Compound & Symmetry & System & Functional & Remark & Result \\
\hline
bare TiN(100) versus amorphous SiO2 with 4.1 OH per nm² & - & initial uptake of (1-ethyl-1,4-cyclohexadiene)(ethylbenzene)ruthenium after the inhibitor aniline (100 Pa; a full layer wherever it stays), precursor at 10 Pa & transition-state theory on rev-vdW-DF2//r2SCAN+rVV10 (no better than guessing on published processes) & this method missed its lab check on sticking probabilities; first steps on ideal surfaces, not a film's selectivity; one patch of a glass that a learned potential made; the limits are for a further step that takes 1 s or no time; the reference surface relaxed to a lower form; the slab has a lower form; this approach missed its lab check on selectivity; uptake on SiO2 is rough; uptake on TiN(100) is rough & lower bound on log10 of the TiN(100):SiO$_2$ uptake-rate ratio at 150 °C -73.9; lower bound on log10 of the TiN(100):SiO$_2$ uptake-rate ratio at 250 °C -59.7; lower bound on log10 of the TiN(100):SiO$_2$ uptake-rate ratio at 350 °C -50.0; upper bound of the log10 uptake-rate ratio of TiN(100) to SiO$_2$ at 150 °C -67.7; upper bound of the log10 uptake-rate ratio of TiN(100) to SiO$_2$ at 250 °C -51.9; upper bound of the log10 uptake-rate ratio of TiN(100) to SiO$_2$ at 350 °C -42.8 \\
niobium arsenide & I4$_1$md & unsupported (001) film with a thickness of 0.59 nm, made, thickness: 4 atomic layers, termination: asymmetric (Nb on top), top-side adsorbate: ordered Cl at 8.3 atoms/nm², temperature: 300 K, transport axis: in-plane <100> with the higher conductance & RPBE on rescaled r2SCAN geometries & not checked against measurements & conductance per unit width in the ballistic limit (Fermi energy shifted by -0.2 eV) 5.91 G₀/nm; conductance per unit width in the ballistic limit (Fermi energy shifted by -0.1 eV) 5.94 G₀/nm; conductance per unit width in the ballistic limit (Fermi energy shifted by +0.1 eV) 5.14 G₀/nm; conductance per unit width in the ballistic limit (Fermi energy shifted by +0.2 eV) 3.51 G₀/nm \\
a-InGaZnO$_4$ model prepared by cooling at 3 K/ps & - & O atom (bonded to 1 Ga and 3 Zn; 3.32 Å from the defect) at interstitial H (charge +1; as a hydroxyl; nearest metals Zn at 2.4 Å, In at 2.7 Å, Zn at 2.9 Å, Ga at 3.0 Å and Zn at 3.0 Å) & r²SCAN & not checked against measurements; a learned potential made the glass; includes a lasting rearrangement of the glass; without the cell's charged background, about 0.2 eV higher per unit of positive charge; with the core hole its sign may differ & initial-state O 1s core-level shift (CLS) from the mean O binding energy in the defect-free film 0.23 eV; O 1s binding energy shift without final-state effects, relative to the same atom in the absence of the defect -0.03 eV \\
Hf/C co-substituted wurtzite AlN (2.08% of cation sites Hf, 2.08% of anion sites C) & - & fully relaxed, single Al$_{47}$HfCN$_{47}$ SQS, single domain & r2SCAN+rVV10 & - & clamped-ion term e33^(0) -0.42 C m⁻²; ion-relaxation contribution to e33 2.15 C m⁻²; C33 at fixed internal atomic coordinates 465 GPa \\
pair of neutral Sc and Rb atoms in vacuum & - & most stable electronic state found within the spin-unrestricted approach & scalar-relativistic LDA & unlike r2SCAN's & excess of α over β electrons at an interatomic distance of 0.9 Å 2; excess of α over β electrons at an interatomic distance of 1.1 Å 4; excess of α over β electrons at an interatomic distance of 1.2 Å 2 \\
W in place of one Ru atom 1.3 Å below the Al-terminated RuAl(100) surface & - & - & RPBE on rescaled rev-vdW-DF2 geometries & the same calculation in rev-vdW-DF2 missed its lab check on pure metals & W_Ru defect formation energy with chemical potentials from solid W and solid Ru 2.16 eV; E$_{segr}$ from a like site at 4.3 Å depth to this site (negative if exothermic) 0.90 eV \\
Bi$_4$Pt$_3$La$_3$ & I$\bar{4}$3d & r2SCAN lattice parameters and atomic positions & r2SCAN with spin–orbit coupling + Boltzmann transport with a constant relaxation time & the same calculation in r2SCAN missed its lab check on Hall coefficients for a constant mean free path; without dispersion, so weakly bound layers or chains may lie too far apart & low-field Hall coefficient R$_0$ at T = 295 K 11.1 ×10⁻¹⁰ m³/C \\
F_O in amorphous In-Ga-Zn-O (In:Ga:Zn = 3:2:1) & - & charge -1, as a fluoride ion, with two electrons trapped near it, with F bonded to Ga at 1.85 Å, In at 2.21 Å & r²SCAN & a learned potential made the glass; in a larger cell the conduction band may take its electrons & maximum harmonic wavenumber ν̃_max of the defect atoms, host held fixed 470 cm^-1; Bader charge on that F atom -0.80 e \\
methylated silica glass (SiCOH) with equal numbers of methyl groups and Si atoms (simulation cell Si$_{22}$C$_{22}$O$_{33}$H$_{66}$) & - & one Ar atom, at one supercell's bottleneck, with a closest Ar–H contact of 2.56 Å and its centre 1.78 Å from the nearest atom of the empty host & r2SCAN on r2SCAN+rVV10 geometries & not checked against measurements; the glass is a bond-switching model & permeation barrier (highest point on the lowest-barrier path through the glass, relative to the free gas) 0.66 eV; activation energy for diffusion, from the most stable site to the top of the easiest path through the glass 0.63 eV \\
NH$_3$ binding to [Co(NH$_3$)$_2$(H$_2$O)$_4$]³⁺ in water (giving [Co(NH$_3$)$_3$(H$_2$O)$_3$]³⁺ + H$_2$O) & - & - & r2SCAN-D4/SMD//B3LYP-D4 with 12 explicit outer waters & the same calculation in ωB97M-V/SMD missed its lab check; the method's mean absolute error on like measurements is 1.9 log units; a species may have a lower form & log₁₀ K$_{bind}$ (25 °C) 6.5 \\
first transition state in the aqueous cleavage of the Si-Si bond of SiH(SiH3)2-SiH3 (a cluster model of silicon) by HF with acetic acid & - & 3 further explicit waters, etchant at 1 mol/L, its parts already together, associative path; at this point: Si-F forms and 3 H transfers & ωB97M-V/SMD//B3LYP-D4 & - & Si-Si Wiberg bond order (bond to the leaving group) 0.90; intrinsic atomic orbital partial charge on the central silicon atom 0.21 e; IAO partial charge of the leaving silicon atom 0.27 e; WBI(Si–F, forming) 0.14 \\
NH on Pt(111) & - & A = 1.29 nm² & optB88-vdW//rev-vdW-DF2 & the surface itself rearranges; may be far too high, as forms that rebuild the surface were set aside & mean energy of formation per adsorbate from NH$_3$(g) and H$_2$(g) at 13.2 per nm² 1.61 eV \\
gaseous MoO2EtCl⁻ & - & doublet, anion of: chloro(ethyl)dioxomolybdenum & ωB97X-D3(BJ) & - & Hirshfeld spin on the Et ligand 0.05; Cl Hirshfeld spin population 0.08 \\
W(CO)6 adsorbed on bare Ta(110) & - & coverage 0.81 per nm², intact & r2SCAN+rVV10 & at best metastable, as a reacted form is lower in r2SCAN+rVV10 & surface preparation energy (distortion to the adsorption geometry) 0.32 eV; adsorbate preparation energy 9.72 eV; interaction energy between the deformed adsorbate and the deformed surface -18.75 eV; E$_{ads}$,nl (nonlocal dispersion part of the adsorption energy) -1.08 eV \\
pair of neutral Co and Y atoms in vacuum & - & lowest electronic state found, relative to the separated-atom limit & scalar-relativistic MP2 & not checked against measurements & energy relative to the separated atoms at R = 0.8 Å 291.7 eV; energy relative to the separated atoms at R = 0.9 Å 165.1 eV; energy relative to the separated atoms at R = 1 Å 95.05 eV; energy relative to the separated atoms at R = 1.1 Å 54.17 eV \\
gas-phase protolysis Cu(acac)2 + N2H4 → Cu(NH2NH)(acac) + Hacac & - & Hacac: acetylacetone (enol), acac: acetylacetonate & transition-state theory with Eckart tunneling on ωB97M-V//ωB97X-D3(BJ) & this method missed its lab check on rates & log10 of the reaction efficiency k/k$_{coll}$ at 100 °C in the high-pressure limit -12.5; log10 of the reaction efficiency k/k$_{coll}$ at 200 °C in the high-pressure limit -10.9; log10 of the reaction efficiency k/k$_{coll}$ at 300 °C in the high-pressure limit -9.8; log10 of the reaction efficiency k/k$_{coll}$ at 400 °C in the high-pressure limit -9.0 \\